Calculated properties

Ca-Al compound Ca3Al5 in Cmcm by DFT (r2SCAN) → absorptive part of the interband relative permittivity at 0.5 eV 33, absorptive part of the interband relative permittivity at 0.75 eV 30, absorptive part of the interband relative permittivity at 1 eV 34, absorptive part of the interband relative permittivity at 1.25 eV 33, absorptive part of the interband relative permittivity at 1.5 eV 30, absorptive part of the interband relative permittivity at 2 eV 25
Hf5CuSn3 in P63/mcm by DFT (r2SCAN) → absorptive part of the interband relative permittivity at 0.5 eV 67, absorptive part of the interband relative permittivity at 0.75 eV 28, absorptive part of the interband relative permittivity at 1 eV 20, absorptive part of the interband relative permittivity at 1.25 eV 26, absorptive part of the interband relative permittivity at 1.5 eV 19, absorptive part of the interband relative permittivity at 2 eV 15
barium strontium niobium oxide (BaSr7Nb8O24) in Pm-3m by DFT (r2SCAN) → absorptive part of the interband relative permittivity at 0.5 eV 1.3, absorptive part of the interband relative permittivity at 0.75 eV 0.35, absorptive part of the interband relative permittivity at 1 eV 0.14, absorptive part of the interband relative permittivity at 1.25 eV 0.06, absorptive part of the interband relative permittivity at 1.5 eV 0.03, absorptive part of the interband relative permittivity at 2 eV 0.01
Y-Au-Al compound Y2AuAl2 in P4/mbm by DFT (r2SCAN) → absorptive part of the interband relative permittivity at 3 eV 10, absorptive part of the interband relative permittivity at 5 eV 8.9
Y-Mg-Cu compound Y4MgCu5 in P4/mmm by DFT (r2SCAN) → absorptive part of the interband relative permittivity at 3 eV 7.2, absorptive part of the interband relative permittivity at 5 eV 6.6
Y6C2Te3Se in C2/m by DFT (r2SCAN) → absorptive part of the interband relative permittivity at 3 eV 5.9, absorptive part of the interband relative permittivity at 5 eV 9.7
ZrV2 in P63/mmc by DFT (r2SCAN) → absorptive part of the interband relative permittivity at 0.5 eV 99, absorptive part of the interband relative permittivity at 0.75 eV 64, absorptive part of the interband relative permittivity at 1 eV 38, absorptive part of the interband relative permittivity at 1.25 eV 32, absorptive part of the interband relative permittivity at 1.5 eV 37, absorptive part of the interband relative permittivity at 2 eV 34
elemental rubidium in I4/mmm by DFT (r2SCAN) → absorptive part of the interband relative permittivity at 0.5 eV 0.00, absorptive part of the interband relative permittivity at 0.75 eV 0.02, absorptive part of the interband relative permittivity at 1 eV 0.12, absorptive part of the interband relative permittivity at 1.25 eV 0.26, absorptive part of the interband relative permittivity at 1.5 eV 0.31, absorptive part of the interband relative permittivity at 2 eV 0.25
La2NiCu3Ge4 in P-4m2 by DFT (r2SCAN) → absorptive part of the interband relative permittivity at 0.5 eV 61, absorptive part of the interband relative permittivity at 0.75 eV 33, absorptive part of the interband relative permittivity at 1 eV 24, absorptive part of the interband relative permittivity at 1.25 eV 22, absorptive part of the interband relative permittivity at 1.5 eV 17, absorptive part of the interband relative permittivity at 2 eV 15
LaIn2Al in P4/mmm by DFT (r2SCAN) → absorptive part of the interband relative permittivity at 0.5 eV 29, absorptive part of the interband relative permittivity at 0.75 eV 17, absorptive part of the interband relative permittivity at 1 eV 28, absorptive part of the interband relative permittivity at 1.25 eV 49, absorptive part of the interband relative permittivity at 1.5 eV 43, absorptive part of the interband relative permittivity at 2 eV 26
strontium platinum phosphide (SrPt3P) in P4/nmm by DFT (r2SCAN) → absorptive part of the interband relative permittivity at 3 eV 11, absorptive part of the interband relative permittivity at 5 eV 5.1
titanium palladium telluride (TiPd6Te) in P4/mmm by DFT (r2SCAN) → absorptive part of the interband relative permittivity at 0.5 eV 71, absorptive part of the interband relative permittivity at 0.75 eV 33, absorptive part of the interband relative permittivity at 1 eV 26, absorptive part of the interband relative permittivity at 1.25 eV 30, absorptive part of the interband relative permittivity at 1.5 eV 33, absorptive part of the interband relative permittivity at 2 eV 30